First-principles data

Formula; System; Theory; Remark; Ru 3d5/2 core-level binding energy relative to EF (calibrated against one experimental peak) [eV]; Ru 3d5/2 binding energy shift relative to the substrate peak [eV]
Ru(0001) with a quarter monolayer of atomic oxygen adsorbed at hcp hollows in a (2×2) arrangement; "surface Ru atom (bonded to O and 9 Ru, and to Zn of the adsorbate; 1.2 Å below the adsorbate-free surface's top heavy atom) beside intact adsorbed ZnMe2, coverage = 0.99/nm2"; RPBE ΔSCF on r2SCAN+rVV10 geometries; "its lab check passed, but had no case like this; at best metastable, as a reacted form is lower"; 279.97; -0.03